According to ωB97M-V//PBE0-D3(BJ), the gas-phase reaction AlCl3(thf) → AlCl3 + THF (thf: tetrahydrofuran) (remark: this method missed its lab check) has a bond dissociation enthalpy at 298 K of 155.3 kJ/mol, a Gibbs free energy of reaction at 298 K and 1 bar of 107 kJ/mol, a Gibbs free energy of reaction at 500 K and 1 bar of 73 kJ/mol and a Gibbs free energy of reaction at 700 K and 1 bar of 39 kJ/mol.